DFT results

Hf₄C₃N (P4/mmm) was studied in DFT-r2SCAN, where its lattice parameter a equals 3.259 Å, its cell parameter along the c axis equals 9.245 Å, its crystal density equals 12.92 g/cm3, its mean NN distance equals 2.286 Å and its shortest interatomic distance equals 2.271 Å. Ir substituting for Ru in PrRu4As12 (Im-3) (1 in 8) was studied in DFT-PBEsol, where its lattice parameter a equals 8.487 Å, its mean dopant-site bond length (CN = 6) equals 2.454 Å and its relative change in mean atomic volume equals 0.261 %. Within DFT-r2SCAN, the Y_Rh defect in B2 RhAl (Pm-3m) (1 in 16) is found to have a lattice parameter a of 3.018 Å, a mean dopant-site bond length (CN = 8) of 2.798 Å and a relative change in mean atomic volume of 4.144 %. Ti₂InN (R-3m) was studied in DFT-r2SCAN, where its lattice parameter a equals 3.069 Å and its cell parameter along the c axis equals 21.11 Å. TiCoAs (Pnma) was studied in DFT-PBEsol, where its lattice parameter a equals 6.147 Å, its unit-cell edge length b equals 3.661 Å and its cell parameter along the c axis equals 6.967 Å. The P_S defect (site 5 of 5) in Cd₆S₅Se (P1) (1 in 10) was studied in DFT-r2SCAN, where its lattice parameter a equals 4.176 Å, its unit-cell edge length b equals 6.813 Å, its cell parameter along the c axis equals 11.18 Å, its mean dopant-site bond length (CN = 4) equals 2.529 Å and its relative change in mean atomic volume equals 0.132 %. Within r²SCAN+D3(BJ), NbAsSe5 (P21/m) is found to have a lattice parameter a of 9.273 Å, a unit-cell edge length b of 3.584 Å, a cell parameter along the c axis of 10.54 Å, a crystal density of 5.862 g/cm3, a mean NN distance of 2.508 Å and a β angle of the conventional unit cell of 114.5 degrees. Nb₂RuPd₅ (Pbam) was studied in DFT-r2SCAN, where its lattice parameter a equals 5.612 Å, its unit-cell edge length b equals 11.19 Å and its cell parameter along the c axis equals 3.857 Å.